PBEsol gives neutral Zr on the Ti site (ZrTi) (site 2 of 3) in monoclinic zirconium titanium silicide (ZrTi3Si4) (Pm) (relative to the pure elements, supercell of 32 atoms) a formation enthalpy of -0.08 eV.
LDA predicts that a neutral Si monovacancy (VSi) in willemite-II silicon nitride (28-atom cell, N-rich growth conditions) has a formation enthalpy of 8.20 eV.
PET-OMAD-S (machine-learned potential) gives a neutral Ga monovacancy (VGa) in rhombohedral lithium gold gallium arsenide (Li4Au2GaAs) (R3m) (relative to the pure elements, supercell of 32 atoms) a formation enthalpy of 1.51 eV.
PBEsol gives a neutral Pt monovacancy (VPt) in half-Heusler TiPtGe (relative to the pure elements, supercell of 24 atoms) (remark: doubtful: it includes the strain energy of another functional's geometry) a formation enthalpy of 3.65 eV.
PBE predicts that a neutral S-on-Mo antisite in WMoS2Se2 (P-6m2) (24-atom cell, from the pure elements) (remark: doubtful: it includes the strain energy of another functional's geometry) has a formation enthalpy of 5.40 eV.
r2SCAN+D3(BJ) gives a neutral Sb monovacancy (VSb) (site 1 of 2) in monoclinic Bi2Sb2STe5 (Cm) (relative to the pure elements, supercell of 30 atoms) (remark: doubtful: it includes the strain energy of another functional's geometry) a formation enthalpy of 2.61 eV.
PET-MAD-S 1.6 (machine-learned potential) predicts that a neutral Te monovacancy (VTe) (site 4 of 7) in monoclinic WMo3STe7 (Pm) (relative to the pure elements, supercell of 48 atoms) (remark: doubtful: it includes the strain energy of another functional's geometry) has a formation enthalpy of 2.26 eV.
PBE+D3(BJ) predicts that a neutral Se vacancy (3-fold site) in Sc2Se2Te (R3m) (under -1% of biaxial strain in the (0001) plane, 35-atom cell, from the pure elements) (remark: doubtful) has a formation enthalpy of 3.51 eV.
PBE gives a neutral Au-on-Pt antisite in L12 PtAu3 (Pm-3m) (32-atom cell, Pt-rich) (remark: doubtful: it includes the strain energy of another functional's geometry) a formation enthalpy of -0.32 eV.
rev-vdW-DF2 predicts that a neutral Mo-on-S antisite (next to 3 Mo) in MoWS4 (P-6m2) (under -1% of biaxial strain in the (0001) plane, 24-atom cell, from the pure elements) has a formation enthalpy of 5.17 eV.
PBE gives neutral Se on the S site (SeS) (next to 3 Cd and 3 Pb) in trigonal Pb2CdS2Se (P3m1) (relative to the pure elements, supercell of 24 atoms) a formation enthalpy of 0.01 eV.
MACE-MPA-0 (machine-learned potential) gives a neutral interstitial H atom (H(i)) in monoclinic sodium lithium carbide (NaLiC2) (C2) (relative to the pure elements, supercell of 24 atoms) a formation enthalpy of 1.29 eV.
PBE predicts that a neutral single vacancy (VMg) (site 2 of 2) in rhombohedral magnesium metal (R-3m) (relative to the pure elements, supercell of 27 atoms) has a formation enthalpy of 0.85 eV.
PET-OMAD-S (machine-learned potential) gives a neutral Cu monovacancy (VCu) in fluorite-type Al2Cu (Fm-3m) (48-atom cell, Cu-rich growth conditions) a formation enthalpy of 1.47 eV.
PBE gives a neutral P monovacancy (VP) in cubic B4PN3 (P-43m) (relative to the pure elements, supercell of 64 atoms) a formation enthalpy of 3.42 eV.
r2SCAN+D3(BJ) gives a neutral O monovacancy (VO) (site 2 of 3) in orthorhombic SnSi3O8 (Immm) (relative to the pure elements, supercell of 48 atoms) a formation enthalpy of 6.93 eV.
PET-OMat-S (machine-learned potential) predicts that neutral Ge on the Zn site (GeZn) in tetragonal Cu2ZnGeTe4 (I-4) (+0.8% biaxial (001) strain, 40-atom supercell, elemental reference states) has a formation enthalpy of 1.46 eV.
PET-OMat-S (machine-learned potential) predicts that a neutral Al monovacancy (VAl) (site 2 of 2) in monoclinic GaAl2BAs4 (Cm) (relative to the pure elements, supercell of 32 atoms) has a formation enthalpy of 2.81 eV.
PW91 predicts that a neutral Te interstitial in Mg3CdTe4 (P-43m) (32-atom cell, from the pure elements) (remark: doubtful: it includes the strain energy of another functional's geometry) has a formation enthalpy of 1.44 eV.
PBEsol predicts that a neutral Te vacancy in WMoSe3Te (P3m1) (24-atom cell, from the pure elements) (remark: doubtful: it includes the strain energy of another functional's geometry) has a formation enthalpy of 1.89 eV.
PBE+D3 gives a neutral interstitial O atom (O(i)) in rock-salt sodium bromide (Fm-3m) (32-atom cell, Na-rich growth conditions) (remark: doubtful: it includes the strain energy of another functional's geometry) a formation enthalpy of 0.78 eV.
SCAN gives a neutral Ta-on-Al antisite (site 2 of 6) in TiTa2NbAl12 (Pmmm) (32-atom cell, from the pure elements) (remark: doubtful: it includes the strain energy of another functional's geometry) a formation enthalpy of 0.82 eV.
PBE gives a neutral Te monovacancy (VTe) in trigonal Hf2S3Te (P3m1) (relative to the pure elements, supercell of 24 atoms) (remark: doubtful: it includes the strain energy of another functional's geometry) a formation enthalpy of 2.59 eV.
PBEsol predicts that a neutral Mn monovacancy (VMn) (site 1 of 2) in rhombohedral BiMn2SbO6 (R3) (relative to the pure elements, supercell of 30 atoms) (remark: doubtful) has a formation enthalpy of 2.39 eV.
PET-OMat-S (machine-learned potential) gives a neutral Si monovacancy (VSi) in cubic Si4Ge3C (P-43m) (relative to the pure elements, supercell of 32 atoms) a formation enthalpy of 1.27 eV.
PBEsol predicts that a neutral interstitial B atom (B(i)) in rutile vanadium dioxide (24-atom cell, V-rich growth conditions) has a formation enthalpy of -1.86 eV.
SevenNet-0 (machine-learned potential) gives a neutral Al monovacancy (VAl) in cubic cesium aluminate (Fd-3m) (relative to the pure elements, supercell of 32 atoms) a formation enthalpy of 12.32 eV.
MACE-MPA-0+D3(BJ) (machine-learned potential) gives a neutral Cl monovacancy (VCl) in rhombohedral cadmium(II) chloride (R-3m) (48-atom cell, Cd-rich growth conditions) a formation enthalpy of 0.83 eV.
vdW-DF2 predicts that a neutral Si monovacancy (VSi) (site 4 of 6) in monoclinic titanium tantalum niobium silicide (Ti2TaNbSi8) (Cm) (relative to the pure elements, supercell of 24 atoms) (remark: doubtful: it includes the strain energy of another functional's geometry) has a formation enthalpy of -0.96 eV.
LAK predicts that neutral P on the Ga site (PGa) in monoclinic indium gallium aluminum phosphide (InGaAl2P4) (Pm) (relative to the pure elements, supercell of 32 atoms) (remark: doubtful: it includes the strain energy of another functional's geometry) has a formation enthalpy of 3.33 eV.
SevenNet-l3i5 (machine-learned potential) predicts that the neutral F self-interstitial (F(i)) in tetragonal potassium tetrafluoroaurate (I4/mcm) (relative to the pure elements, supercell of 24 atoms) has a formation enthalpy of -0.15 eV.
MACE-MPA-0 (machine-learned potential) gives a neutral Pt monovacancy (VPt) in tetragonal intermetallic Cu6PtGa (P4/mmm) (relative to the pure elements, supercell of 32 atoms) a formation enthalpy of 1.68 eV.